compound & space group & method & formation energy [eV/atom] \\
\hline
Mg2ScRuO6 & P1 & r²SCAN & -2.52 \\